DFT results

compound, space group, method, result
C13H18BrNO, P21, r2SCAN+rVV10, hole mass along the b-axis 28 m₀; effective hole mass along the crystallographic c axis 29 m₀
tetragonal Pt3Si, P4/mbm, r2SCAN, ε2 at 0.5 eV excluding the intraband (Drude) term 35; ε2 at 0.75 eV excluding the intraband (Drude) term 42; ε2 at 1 eV excluding the intraband (Drude) term 45; ε2 at 1.25 eV excluding the intraband (Drude) term 42; ε2 at 1.5 eV excluding the intraband (Drude) term 40; ε2 at 2 eV excluding the intraband (Drude) term 28